Calculated properties

second TS in the cleavage of the Si-N bond of Si(NHSiH3)(OH)2-NHSiH3 by HF with H3PO4 in water (cluster model of Si₃N₄), 3 further explicit waters, etchant at 1 mol/L, its parts already together, associative path; at this point: Si-N breaks by B3LYP-D4/C-PCM -> Si-N distance (bond to the leaving group) 2.710 Å, magnitude of the imaginary frequency 110 cm-1
seventh transition state in the aqueous cleavage of the Si-N bond of Si(OSiH3)2(NH2)-NHSiH3 (a cluster model of silicon oxynitride) by HF with H3PO4, 3 further explicit waters, etchant at 1 mol/L, its parts already together, associative path; at this point: Si-N breaks by B3LYP-D4/C-PCM -> Si-N distance (bond to the leaving group) 2.848 Å, magnitude of the imaginary frequency 71 cm-1
fourth transition state in the aqueous cleavage of the Si-N bond of SiF3-NHSiF3 (a cluster model of silicon nitride) by water, 3 further explicit waters, in pure water, associative path; at this point: Si-N breaks by B3LYP-D4/C-PCM -> Si-N distance (bond to the leaving group) 2.371 Å, magnitude of the imaginary frequency 112 cm-1
the fourth intermediate in the aqueous cleavage of the Si-N bond of Si(NH2)2(OH)-NHSiH3 (a cluster model of silicon nitride) by water, 6 further explicit waters, in pure water, associative path; at this point: adduct by B3LYP-D4/C-PCM -> Si-N distance (bond to the leaving group) 1.966 Å
third transition state in the aqueous cleavage of the Si-N bond of Si(NHSiH3)2(NH2)-NHSiH3 (a cluster model of silicon nitride) by HF with HCl, 3 further explicit waters, etchant at 1 mol/L, its parts already together, associative path; at this point: Si-N breaks by B3LYP-D4/C-PCM -> Si-N distance (bond to the leaving group) 2.828 Å, magnitude of the imaginary frequency 41 cm-1
the intermediate in the aqueous cleavage of the Si-N bond of Si(OPO(OH)2)(OH)2-NHSiH3 (a cluster model of nitride in phosphoric acid) by F⁻ with NH4⁺, 3 further explicit waters, etchant at 1 mol/L, its parts already together, associative path; at this point: adduct by B3LYP-D4/C-PCM -> Si-N distance (bond to the leaving group) 1.975 Å, Si-F distance (new bond) 1.703 Å, angle between the new bond and the bond to the leaving group 178 degrees
the third intermediate in the aqueous cleavage of the Si-N bond of SiF3-N(CH3)SiH3 (a cluster model of SiCN) by water (helped by H3PO4), 3 further explicit waters, etchant at 1 mol/L, associative path; at this point: adduct by B3LYP-D4/C-PCM -> Si-N distance (bond to the leaving group) 1.961 Å
the second intermediate in the aqueous cleavage of the Si-N bond of SiF3-NHSiH3 (a cluster model of silicon nitride) by HF, 6 further explicit waters, etchant at 1 mol/L, associative path; at this point: adduct by B3LYP-D4/C-PCM -> Si-N distance (bond to the leaving group) 1.905 Å
second intermediate in the aqueous cleavage of the Si-N bond of Si(SiH3)2(NH2)-NHSiH3 (a cluster model of silicon-rich nitride) by water, 3 further explicit waters, in pure water, associative path; at this point: adduct by B3LYP-D4/C-PCM -> Si-N distance (bond to the leaving group) 2.138 Å, Si-O distance (new bond) 1.646 Å, angle between the new bond and the bond to the leaving group 87 degrees
second intermediate for Si-N bond breaking in wet etching of silicon nitride by aqueous H2F3⁻ (cluster model Si(OH)F2-NHSiH3), 3 further explicit waters, etchant at 1 mol/L, associative path; at this point: adduct by B3LYP-D4/C-PCM -> Si-N distance (bond to the leaving group) 1.967 Å
first transition state in the aqueous cleavage of the Si-N bond of Si(CH3)3-NHSiH3 (a cluster model of SiCN) by two HF, 3 further explicit waters, etchant at 1 mol/L, its parts already together, associative path; at this point: Si-F forms and H transfer by B3LYP-D4/C-PCM -> Si-N distance (bond to the leaving group) 1.968 Å, magnitude of the imaginary frequency 136 cm-1, Si-F distance (forming bond) 2.267 Å, angle between the forming bond and the bond to the leaving group 178 degrees
fourth intermediate in the aqueous cleavage of the Si-N bond of Si(NH2)2F-N(SiH3)2 (a cluster model of silicon nitride) by HO2⁻ (keeping its O-O bond), 3 further explicit waters, etchant at 1 mol/L, associative path; at this point: adduct by B3LYP-D4/C-PCM -> Si-N distance (bond to the leaving group) 1.843 Å
first intermediate in the aqueous cleavage of the Si-N bond of Si(NHSiH3)2(NH2)-NH2 (a cluster model of silicon nitride) by HO2⁻ (keeping its O-O bond), 3 further explicit waters, etchant at 1 mol/L, associative path; at this point: adduct by B3LYP-D4/C-PCM -> Si-N distance (bond to the leaving group) 1.768 Å, Si-O distance (new bond) 1.970 Å, angle between the new bond and the bond to the leaving group 87 degrees
second activated complex formed as H3PO4 breaks the Si–N bond of Si(NH2)2(OH)–NHSiH3 (a cluster mimicking silicon nitride) in aqueous medium, 4 further explicit waters, etchant at 1 mol/L, associative path; at this point: 3 H transfers by B3LYP-D4/C-PCM -> Si-N distance (bond to the leaving group) 1.729 Å, magnitude of the imaginary frequency 649 cm-1
third transition state in the aqueous cleavage of the Si-N bond of Si(OSiH3)(NH2)2-NHSiH3 (a cluster model of silicon oxynitride) by H2PO4⁻, 3 further explicit waters, etchant at 1 mol/L, associative path; at this point: Si-N breaks by B3LYP-D4/C-PCM -> Si-N distance (bond to the leaving group) 2.882 Å, magnitude of the imaginary frequency 44 cm-1
earliest transition state on the aqueous HF2⁻ + NH4⁺ reaction path that cleaves the Si-N bond of the silicon nitride cluster Si(NH2)(OH)2-NH2, 3 further explicit waters, etchant at 1 mol/L, its parts already together, associative path; at this point: Si-F forms by B3LYP-D4/C-PCM -> Si-N distance (bond to the leaving group) 1.866 Å, magnitude of the imaginary frequency 103 cm-1, Si-F distance (forming bond) 2.470 Å, angle between the forming bond and the bond to the leaving group 174 degrees
the first intermediate in the aqueous cleavage of the Si-N bond of Si(NH2)3-NH2 (a cluster model of silicon nitride) by F⁻, 1 further explicit water, etchant at 1 mol/L, associative path; at this point: adduct by B3LYP-D4/C-PCM -> Si-N distance (bond to the leaving group) 1.868 Å, Si-F distance (new bond) 1.806 Å, angle between the new bond and the bond to the leaving group 178 degrees
second saddle point on the hydrolysis pathway of the Si-N bond of SiF3-N(SiH3)2, a Si3N4 cluster model, in water, 4 further explicit waters, in pure water, associative path; at this point: H transfer by B3LYP-D4/C-PCM -> Si-N distance (bond to the leaving group) 1.742 Å, magnitude of the imaginary frequency 502 cm-1
second intermediate in the aqueous cleavage of the Si-N bond of Si(OSiH3)3-NHSiH3 (a cluster model of silicon oxynitride) by HF2⁻ with NH4⁺, 3 further explicit waters, etchant at 1 mol/L, its parts already together, associative path; at this point: adduct by B3LYP-D4/C-PCM -> Si-N distance (bond to the leaving group) 1.947 Å, Si-F distance (new bond) 1.730 Å, angle between the new bond and the bond to the leaving group 179 degrees
gas-phase protolysis SiH(N(CH3)2)3 + N2H4 → SiH(N(CH3)2)2(NHNH2) + HN(CH3)2 by ωB97X-D3(BJ) -> Si-N distance (new bond in the first product) 1.72 Å, Si-N Mayer bond order (new bond in the first product) 1.25, Hirshfeld charge on the Si in the first product 0.42 e, H-N distance (new bond in the second product) 1.01 Å, H-N Mayer bond order (new bond in the second product) 0.98
the first transition state in the aqueous cleavage of the Si-N bond of SiCl(OH)2-NHSiH3 (a cluster model of nitride with leftover Cl) by H3PO4 with H3O⁺, 3 further explicit waters, etchant at 1 mol/L, its parts already together, associative path; at this point: Si-O forms by B3LYP-D4/C-PCM -> Si-N distance (bond to the leaving group) 1.834 Å, magnitude of the imaginary frequency 118 cm-1, Si-O distance (forming bond) 2.339 Å, angle between the forming bond and the bond to the leaving group 74 degrees
first intermediate in the aqueous cleavage of the Si-N bond of SiF3-N(SiH3)2 (a cluster model of silicon nitride) by acetic acid, 3 further explicit waters, etchant at 1 mol/L, associative path; at this point: adduct by B3LYP-D4/C-PCM -> Si-N distance (bond to the leaving group) 1.728 Å, Si-O distance (new bond) 1.719 Å, angle between the new bond and the bond to the leaving group 122 degrees
third TS of H2F3⁻-induced Si–N bond scission in aqueous Si(NHSiH3)(NH2)2-NHSiH3 (a molecular model of silicon nitride), 3 further explicit waters, etchant at 1 mol/L, associative path; at this point: Si-F forms by B3LYP-D4/C-PCM -> Si-N distance (bond to the leaving group) 1.758 Å, magnitude of the imaginary frequency 106 cm-1, Si-F distance (forming bond) 2.604 Å, angle between the forming bond and the bond to the leaving group 163 degrees
the second transition state in the aqueous cleavage of the Si-N bond of Si(NH2)3-NH2 (a cluster model of silicon nitride) by HF, no further explicit waters, etchant at 1 mol/L, associative path; at this point: Si-N breaks by B3LYP-D4/C-PCM -> Si-N distance (bond to the leaving group) 2.758 Å, magnitude of the imaginary frequency 128 cm-1